[phonons at Γ and the response to a field (r²SCAN)] Sn2GeTe3 (P3m1), temperature: 600, bands: hse06, carriers: electrons, doping: 19: static permittivity, as AMSET was given it = 122.4, polar phonon's effective energy = 16 meV
[phonons at Γ and the response to a field (r²SCAN)] Cu3TaTe3Se (R3m), temperature: 600, bands: hse06, carriers: electrons, doping: 19: static permittivity, as AMSET was given it = 8.3, polar phonon's effective energy = 20 meV
[phonons at Γ and the response to a field (r²SCAN)] ZnGa2GeO6 (R3), temperature: 300, bands: hse06, carriers: electrons, doping: 19: static permittivity, as AMSET was given it = 15.0, polar phonon's effective energy = 74 meV
[phonons at Γ and the response to a field (r²SCAN+rVV10)] CdAs (Pbca), temperature: 300, bands: hse06, carriers: holes, doping: 19: static permittivity, as AMSET was given it = 27.5, polar phonon's effective energy = 13 meV
[phonons at Γ and the response to a field (r²SCAN+U)] PbCu2O2 (C2/c), temperature: 600, bands: hse06, carriers: holes, doping: 19: static permittivity, as AMSET was given it = 13.9, polar phonon's effective energy = 28 meV
[phonons at Γ and the response to a field (r²SCAN)] LiNbTcBi (F-43m), temperature: 300, bands: hse06, carriers: holes, doping: 19: static permittivity, as AMSET was given it = 60.0, polar phonon's effective energy = 33 meV
[phonons at Γ and the response to a field (r²SCAN+rVV10)] BaNiC2 (P41), temperature: 600, bands: hse06, carriers: electrons, doping: 19: static permittivity, as AMSET was given it = 15.7, polar phonon's effective energy = 25 meV
[phonons at Γ and the response to a field (r²SCAN)] AgCuB2Se4 (P2221), temperature: 900, bands: hse06, carriers: electrons, doping: 19: static permittivity, as AMSET was given it = 10.2, polar phonon's effective energy = 29 meV
[phonons at Γ and the response to a field (r²SCAN+D4)] HfI2 (P63/mmc), temperature: 600, bands: hse06, carriers: electrons, doping: 19: static permittivity, as AMSET was given it = 10.8, polar phonon's effective energy = 22 meV
[phonons at Γ and the response to a field (r²SCAN+rVV10)] silicon telluride (Si2Te3) (P1), temperature: 600, bands: hse06, carriers: electrons, doping: 19: static permittivity, as AMSET was given it = 8.3, polar phonon's effective energy = 25 meV
[phonons at Γ and the response to a field (r²SCAN)] MgHg3As16 (P1), temperature: 600, bands: hse06, carriers: electrons, doping: 19: static permittivity, as AMSET was given it = 19.3, polar phonon's effective energy = 9 meV
[phonons at Γ and the response to a field (r²SCAN+rVV10)] Cs2NaSn3Sb3 (P3m1), temperature: 600, bands: hse06, carriers: electrons, doping: 19: static permittivity, as AMSET was given it = 12.9, polar phonon's effective energy = 12 meV
[phonons at Γ and the response to a field (r²SCAN+rVV10)] MgPo (R-3m), temperature: 900, bands: hse06, carriers: electrons, doping: 19: static permittivity, as AMSET was given it = 23.6, polar phonon's effective energy = 27 meV
[phonons at Γ and the response to a field (r²SCAN+rVV10)] MgAs2Te2Se2 (R-3m): static permittivity, as AMSET was given it = 117.7, polar phonon's effective energy = 24 meV
[phonons at Γ and the response to a field (r²SCAN)] Tl2CuCdScTe4 (Cm): static permittivity, as AMSET was given it = 28.0, polar phonon's effective energy = 12 meV
[phonons at Γ and the response to a field (r²SCAN)] rhombohedral AgBiSe2 (R-3m): static permittivity, as AMSET was given it = 83.6, polar phonon's effective energy = 17 meV
[phonons at Γ and the response to a field (r²SCAN+rVV10)] Ag2Ga2Te3Se (C2): static permittivity, as AMSET was given it = 11.8, polar phonon's effective energy = 23 meV
[phonons at Γ and the response to a field (r²SCAN+rVV10)] Mg4HgCd2ZnSb16 (P1): static permittivity, as AMSET was given it = 13.8, polar phonon's effective energy = 13 meV
[phonons at Γ and the response to a field (r²SCAN)] CrZr6I12 (R-3), temperature: 900, bands: hse06, carriers: holes, doping: 19: static permittivity, as AMSET was given it = 8.5, polar phonon's effective energy = 20 meV
[phonons at Γ and the response to a field (r²SCAN+rVV10)] AuAlSnTe4 (C2): static permittivity, as AMSET was given it = 11.1, polar phonon's effective energy = 16 meV
[phonons at Γ and the response to a field (r²SCAN)] wurtzite-derived beryllium silicon nitride, temperature: 300, bands: hse06, carriers: holes, doping: 19: static permittivity, as AMSET was given it = 8.4, polar phonon's effective energy = 123 meV
[phonons at Γ and the response to a field (r²SCAN)] Ba3GaN3 (Pnma), temperature: 900, bands: hse06, carriers: electrons, doping: 19: static permittivity, as AMSET was given it = 17.9, polar phonon's effective energy = 38 meV
[phonons at Γ and the response to a field (r²SCAN)] TiAuTl (F-43m), temperature: 600, bands: hse06, carriers: electrons, doping: 19: static permittivity, as AMSET was given it = 32.4, polar phonon's effective energy = 24 meV
[phonons at Γ and the response to a field (r²SCAN+rVV10)] LiGa6Si (Cmc21): static permittivity, as AMSET was given it = 24.0, polar phonon's effective energy = 16 meV